Simulation summary

## reaction Ni(tmeda)Cl2(g) + H2O(g) → Ni(s) + tmeda(g) + 1/2 O2(g) + 2 HCl(g), tmeda: tetramethylethylenediamine
CCSD(T) with measured sublimation enthalpies results
ΔH_rxn(298 K): 4.00 eV

## net deposition reaction 5 Ti(N(CH3)2)4(gas) + 4 SiCl4(gas) = Ti5Si4(solid) + 20 CH3NCH2(gas) + 2 H2(gas) + 16 HCl(gas)
ωB97M-V with measured sublimation enthalpies and rev-vdW-DF2's formation energy of the solid results
remark: this method missed its lab check
ΔH_rxn(298 K): 31.70 eV

## reaction CoCp(CO)2(g) + 2/3 Si3H8(g) → CoSi2(s) + CpH(g) + 2 CO(g) + 13/6 H2(g)
ωB97M-V with measured sublimation enthalpies and rev-vdW-DF2's formation energy of the solid results
remark: this method missed its lab check
ΔH_rxn(298 K): -2.05 eV

## the reaction Ti(C6H6)2(g) + 2 SiH3CH3(g) → TiSi2(s) + C6H6(g) + 4 C2H2(g) + 5 H2(g)
ωB97M(2) with measured sublimation enthalpies and rev-vdW-DF2's formation energy of the solid results
remark: the same calculation in ωB97M-V missed its lab check
ΔH_rxn(298 K): 8.04 eV

## reaction PtF6(g) + 5/4 Si2H6(g) → PtSi(s) + 3/2 SiF4(g) + 15/4 H2(g)
CCSD(T) with measured sublimation enthalpies and rev-vdW-DF2's formation energy of the solid results
ΔH_rxn(298 K): -21.56 eV

## the reaction 21/2 [AlH(CH3)2]2(g) + 3 [CuI]3(g) → Cu9Al4(s) + 8 Al(CH3)3(g) + 9 Al(CH3)2I(g) + 21/2 H2(g)
ωB97M-V with measured sublimation enthalpies and rev-vdW-DF2's formation energy of the solid results
remark: this method missed its lab check
ΔH_rxn(298 K): -3.36 eV

## reaction 5 MoH2Cp2(g) + 3 SiCl4(g) + 11 H2(g) → Mo5Si3(s) + 5 CpH(g) + 15/2 C2H4(g) + 5 C2H2(g) + 12 HCl(g)
ωB97M(2) with measured sublimation enthalpies and rev-vdW-DF2's formation energy of the solid results
remark: the same calculation in ωB97M-V missed its lab check
ΔH_rxn(298 K): 16.41 eV

## reaction NiCp2(g) + 3 Al(N(CH3)2)3(g) → NiAl3(s) + 9 CH3NCH2(g) + 5 C2H2(g) + 9/2 H2(g)
ωB97M(2) with measured sublimation enthalpies and rev-vdW-DF2's formation energy of the solid results
remark: the same calculation in ωB97M-V missed its lab check
ΔH_rxn(298 K): 20.51 eV

## reaction TiCpCl3(g) + 17 AlH(CH3)2(g) → TiAl(s) + 13 Al(CH3)3(g) + 3 AlCl(g) + 7/2 H2(g)
ωB97M-V with measured sublimation enthalpies and rev-vdW-DF2's formation energy of the solid results
remark: this method missed its lab check
ΔH_rxn(298 K): -5.63 eV

## reaction Ru(acac)3(g) + 4 Al(CH3CH(CH2)CH3)3(g) → RuAl(s) + 3 Al(CH3CH(CH2)CH3)2(acac)(g) + 6 CH3C(CH2)CH3(g) + 3 H2(g), acac: acetylacetonate
ωB97M(2) with measured sublimation enthalpies and rev-vdW-DF2's formation energy of the solid results
remark: the same calculation in ωB97M-V missed its lab check
ΔH_rxn(298 K): -4.44 eV

## net deposition reaction 5 Ti(N(CH3)2)4(gas) + 3 SiCl4(gas) = Ti5Si3(solid) + 20 CH3NCH2(gas) + 4 H2(gas) + 12 HCl(gas)
ωB97M(2) with measured sublimation enthalpies and rev-vdW-DF2's formation energy of the solid results
remark: the same calculation in ωB97M-V missed its lab check
ΔH_rxn(298 K): 31.54 eV

## reaction Ir(hfac)(CO)2(g) + CH3CH2I(g) + 3/2 H2(g) → Ir(s) + 2 CF3CHO(g) + C2H2(g) + 2 CO(g) + CH4(g) + HI(g), hfac: hexafluoroacetylacetonate
ωB97M(2) with measured sublimation enthalpies results
remark: the same calculation in ωB97M-V missed its lab check
ΔH_rxn(298 K): 3.80 eV